When an O atom (bonded to 3 In; 2.68 Å from the defect) at an O vacancy holding one H (charge +1; as H on metal; the missing O was bonded to 3 In and 1 Ga; nearest metals Ga at 1.9 Å, In at 2.5 Å, In at 2.5 Å, In at 2.6 Å and Ga at 3.3 Å) in low-density non-crystalline InGaZnO<sub>4</sub> (mass density 5.53 g/cm³) is calculated with HSE06 on r²SCAN geometries (remark: such values missed their lab check; a learned potential made the glass), the ¹⁷O quadrupole coupling constant (C_Q) is 3.38 MHz. We ran DFT-r2SCAN on an O atom (bonded to 1 In, 1 Ga and 2 Zn; to 1 In, 1 Ga and 1 Zn without the defect; 2.94 Å from the defect) at an O vacancy holding one H (charge -1; as H on metal; the missing O was bonded to 2 In and 2 Ga; nearest metals In at 1.5 Å, Zn at 1.7 Å, In at 2.3 Å, Ga at 2.8 Å and Ga at 3.7 Å) in amorphous In-Ga-Zn oxide (In:Ga:Zn = 4:2:3) (remark: such values missed their lab check; a learned potential made the glass; metals trap two of the electrons, and in HSE06 such forms are almost never as stable as charge +1) and found that its ¹⁷O quadrupole coupling constant (C_Q) is 3.31 MHz and its EFG asymmetry parameter η is 0.55. We ran LAK on r²SCAN geometries on an O atom (bonded to 1 In and 2 Zn; 3.45 Å from the defect) at an O vacancy (charge 0; the missing O was bonded to 1 In and 2 Ga; nearest metals Ga at 1.5 Å, Ga at 1.6 Å, In at 2.7 Å, Zn at 3.3 Å and In at 3.5 Å) in amorphous InGaZnO_x (In/Ga/Zn molar ratio 1/3/2) (remark: such values missed their lab check; a learned potential made the glass) and found that its ¹⁷O quadrupole coupling constant (C_Q) is 5.85 MHz. We ran LAK on r²SCAN geometries on an O atom (bonded to 1 In, 1 Ga and 1 Zn; 2.45 Å from the defect) at an O vacancy holding two H (charge 0; as two H on metals; the missing O was bonded to 1 In, 1 Ga and 2 Zn; nearest metals In at 1.9 Å, Ga at 2.0 Å, Zn at 2.1 Å, Zn at 2.2 Å and Zn at 3.6 Å) in amorphous InGaZnO_x (In/Ga/Zn molar ratio 2/1/1) (remark: such values missed their lab check; a learned potential made the glass) and found that its ¹⁷O quadrupole coupling constant (C_Q) is 3.60 MHz. We ran DFT-r2SCAN on an O atom (bonded to 2 In and 2 Zn at 2.04 to 2.16 Å) in amorphous indium zinc oxide with an atomic In:Zn ratio of 1:3 (defect-free, quenched sample 3) (remark: such values missed their lab check; a learned potential made the glass) and found that its ¹⁷O quadrupole coupling constant (C_Q) is 2.21 MHz and its EFG asymmetry parameter η is 0.62. We ran HSE06 on r²SCAN geometries on an O atom (bonded to 3 In and 1 Zn; to 3 In without the defect; 3.86 Å from the defect) at interstitial H (charge -1; as a hydroxyl; nearest metals Zn at 2.4 Å, Zn at 2.4 Å, In at 2.7 Å, In at 2.7 Å and Ga at 2.7 Å) in amorphous In-Ga-Zn oxide (In:Ga:Zn = 5:1:3) (remark: such values missed their lab check; a learned potential made the glass; it may ionize in a larger cell; metals trap two of the electrons, and in HSE06 such forms are almost never as stable as charge +1) and found that its ¹⁷O quadrupole coupling constant (C_Q) is 2.36 MHz. When an O atom (bonded to 4 In at 2.08 to 2.28 Å) in amorphous indium gallium oxide with an atomic In:Ga ratio of 3:1 (defect-free, quenched sample 1) is calculated with LAK on r²SCAN geometries (remark: such values missed their lab check; a learned potential made the glass), the ¹⁷O quadrupole coupling constant (C_Q) is 1.67 MHz. When an O atom (bonded to 1 In and 2 Ga; 3.35 Å from the defect) at an O vacancy (charge +2; the missing O was bonded to 3 Ga; nearest metals Ga at 2.5 Å, Ga at 2.7 Å, Ga at 3.3 Å, Zn at 3.3 Å and Zn at 3.4 Å) in amorphous InGaZnO_x (In/Ga/Zn molar ratio 1/2/1) is calculated with HSE06 on r²SCAN geometries (remark: such values missed their lab check; a learned potential made the glass; includes a lasting rearrangement of the glass), the ¹⁷O quadrupole coupling constant (C_Q) is 4.80 MHz.